First-principles data

[harmonic transition-state theory on RPBE//rev-vdW-DF2] Mo(CH₂CHCCH₂)(ads) → Mo(ads) + CH₂CHCCH₂(ads) on Mo(110) (remark: a bond is so stretched that an adsorbate may be little more than its pieces): 200 °C forward rate constant, log10(k/s⁻¹) = 10.3, 300 °C forward rate constant, log10(k/s⁻¹) = 10.6, 400 °C forward rate constant, log10(k/s⁻¹) = 10.9
[harmonic transition-state theory on optB88-vdW//rev-vdW-DF2] reaction Rh(EtCp)(CO)* → Rh(EtCp)* + CO* on Rh(111) (remark: the same calculation in rev-vdW-DF2 missed its lab check on barriers): 200 °C forward rate constant, log10(k/s⁻¹) = 11.6, 300 °C forward rate constant, log10(k/s⁻¹) = 11.8, 400 °C forward rate constant, log10(k/s⁻¹) = 12.0, log10 of the reverse rate constant in s⁻¹ at 300 °C, per site at unit coverages = 11.4
[harmonic transition-state theory on r²SCAN+rVV10//rev-vdW-DF2] elementary step *AlH(Me-amd) → *AlH + *Me-amd on Ru(0001), Me-amd: N,N'-dimethylacetamidinate (remark: the same calculation in rev-vdW-DF2 missed its lab check on barriers): 200 °C forward rate constant, log10(k/s⁻¹) = 4.2, 300 °C forward rate constant, log10(k/s⁻¹) = 5.3, 400 °C forward rate constant, log10(k/s⁻¹) = 6.0, log10 of the reverse rate constant in s⁻¹ at 300 °C, per site at unit coverages = 8.9